Compound & Symmetry & Functional & Computed smallest vertical gap relative to the band gap Eg, both from DD-RSH-CAM [eV] \\
\hline
AlTe & P63/mmc & DD-RSH-CAM with spin-orbit coupling & 1.07 \\